{"formula": "karrooite (MgTi2O5)", "sg": "Cmcm", "xc": "r²SCAN", "theoretical density [g/cc]": 3.66, "E_hull (compound itself excluded from the hull) [meV per atom]": -2, "crystal binding energy relative to isolated atoms [eV per atom]": 6.44, "experimental value": "density = 3.66 g/cm³"}
{"formula": "monoclinic LiPO₂F₂", "sg": "C2/m, No. 12", "xc": "rev-vdW-DF2", "theoretical density [g/cc]": 2.02, "E_hull (compound itself excluded from the hull) [meV per atom]": -20}
{"formula": "orthorhombic Hg₂AsI", "sg": "Pmma, No. 51", "xc": "PBE+D3", "theoretical density [g/cc]": 7.54}
{"formula": "cubic Li₄CoCu₇Si₄", "sg": "P-43m, No. 215", "xc": "r²SCAN", "theoretical density [g/cc]": 5.84, "E_hull (compound itself excluded from the hull) [meV per atom]": 34, "crystal binding energy relative to isolated atoms [eV per atom]": 3.77, "Fermi-level density of states [per eV per atom]": 0.21}
{"formula": "hexagonal YPtAs", "sg": "P6₃/mmc, No. 194", "xc": "PBE", "theoretical density [g/cc]": 9.72, "E_hull (compound itself excluded from the hull) [meV per atom]": -35, "crystal binding energy relative to isolated atoms [eV per atom]": 5.46, "Fermi-level density of states [per eV per atom]": 0.237}
{"formula": "rhombohedral Ag₃Zn₂Cl₁₀", "sg": "R-3, No. 148", "xc": "r2SCAN+rVV10", "theoretical density [g/cc]": 3.11, "E_hull (compound itself excluded from the hull) [meV per atom]": 124, "crystal binding energy relative to isolated atoms [eV per atom]": 2.52}
{"formula": "Cs2Pt2CrS4", "sg": "Cmcm", "xc": "PBE", "theoretical density [g/cc]": 5.44, "E_hull (compound itself excluded from the hull) [meV per atom]": 23, "crystal binding energy relative to isolated atoms [eV per atom]": 3.99}
{"formula": "monoclinic Eu₂SiO₄", "sg": "C2/m, No. 12", "xc": "PBE", "theoretical density [g/cc]": 6.61, "E_hull (compound itself excluded from the hull) [meV per atom]": -24, "crystal binding energy relative to isolated atoms [eV per atom]": 5.91, "experimental value": "Eu2SiO4 (monoclinic, P21/c): density = 6.67 g/cm³ (single crystal, 293 K)"}
{"formula": "LiAuCl2", "sg": "P42/mcm", "xc": "r²SCAN", "theoretical density [g/cc]": 4.43, "E_hull (compound itself excluded from the hull) [meV per atom]": 90, "crystal binding energy relative to isolated atoms [eV per atom]": 3.01}
{"formula": "orthorhombic RbNbB₂O₆", "sg": "Pmn2₁, No. 31", "xc": "r²SCAN", "theoretical density [g/cc]": 3.49, "E_hull (compound itself excluded from the hull) [meV per atom]": -13, "crystal binding energy relative to isolated atoms [eV per atom]": 6.36}
{"formula": "monoclinic B₂TeO₅", "sg": "C2, No. 5", "xc": "r²SCAN", "theoretical density [g/cc]": 3.84, "crystal binding energy relative to isolated atoms [eV per atom]": 5.56}
{"formula": "rhombohedral RbTiTe₂", "sg": "R3m, No. 160", "xc": "r²SCAN", "theoretical density [g/cc]": 4.94, "E_hull (compound itself excluded from the hull) [meV per atom]": 55, "crystal binding energy relative to isolated atoms [eV per atom]": 3.50}
{"formula": "orthorhombic GdFe₄Ga₂Al₆", "sg": "Immm, No. 71", "xc": "r²SCAN", "theoretical density [g/cc]": 5.96, "crystal binding energy relative to isolated atoms [eV per atom]": 4.18, "Fermi-level density of states [per eV per atom]": 0.501}
{"formula": "Ag5In2O6", "sg": "P-31m", "xc": "r²SCAN", "theoretical density [g/cc]": 7.82, "crystal binding energy relative to isolated atoms [eV per atom]": 3.58, "Fermi-level density of states [per eV per atom]": 0.45}
{"formula": "Mn2FeSi", "sg": "I-4m2", "xc": "r²SCAN", "theoretical density [g/cc]": 6.76, "crystal binding energy relative to isolated atoms [eV per atom]": 4.17, "Fermi-level density of states [per eV per atom]": 0.43}
{"formula": "hexagonal Y₂FeRh₃", "sg": "P6₃/mmc, No. 194", "xc": "r²SCAN", "theoretical density [g/cc]": 8.57, "E_hull (compound itself excluded from the hull) [meV per atom]": 36, "crystal binding energy relative to isolated atoms [eV per atom]": 5.52, "Fermi-level density of states [per eV per atom]": 0.62}
{"formula": "monoclinic K₂Li₂PbO₄", "sg": "C2/m, No. 12", "xc": "r²SCAN", "theoretical density [g/cc]": 4.97, "E_hull (compound itself excluded from the hull) [meV per atom]": -8, "crystal binding energy relative to isolated atoms [eV per atom]": 3.70}
{"formula": "orthorhombic K₂PdAs₂", "sg": "Cmcm, No. 63", "xc": "PBE", "theoretical density [g/cc]": 3.80, "E_hull (compound itself excluded from the hull) [meV per atom]": -98, "crystal binding energy relative to isolated atoms [eV per atom]": 2.80}
{"formula": "Mn2Fe2Cu", "sg": "P4/mmm", "xc": "r²SCAN", "theoretical density [g/cc]": 7.48, "crystal binding energy relative to isolated atoms [eV per atom]": 3.92, "Fermi-level density of states [per eV per atom]": 0.59}
{"formula": "hexagonal Co₂As", "sg": "P-62m, No. 189", "xc": "r²SCAN", "theoretical density [g/cc]": 8.85, "E_hull (compound itself excluded from the hull) [meV per atom]": 152, "crystal binding energy relative to isolated atoms [eV per atom]": 4.09, "Fermi-level density of states [per eV per atom]": 0.47, "experimental value": "Co2As (phase not stated): density = 8.28 g/cm³"}
{"formula": "orthorhombic Sr₂PtGe", "sg": "Cmcm, No. 63", "xc": "PBE", "theoretical density [g/cc]": 7.10, "E_hull (compound itself excluded from the hull) [meV per atom]": 74, "crystal binding energy relative to isolated atoms [eV per atom]": 3.80, "Fermi-level density of states [per eV per atom]": 0.21}
{"formula": "triclinic PNH₃I₃", "sg": "P1, No. 1", "xc": "optB86b-vdW", "theoretical density [g/cc]": 3.73}
{"formula": "hexagonal Hf₃W₂Os₃", "sg": "P6₃/mcm, No. 193", "xc": "PBE", "theoretical density [g/cc]": 17.24, "crystal binding energy relative to isolated atoms [eV per atom]": 7.92, "Fermi-level density of states [per eV per atom]": 1.05}
{"formula": "orthorhombic YPd₂Si", "sg": "Pnma, No. 62", "xc": "PBE", "theoretical density [g/cc]": 7.70, "E_hull (compound itself excluded from the hull) [meV per atom]": -43, "crystal binding energy relative to isolated atoms [eV per atom]": 5.03, "Fermi-level density of states [per eV per atom]": 0.39}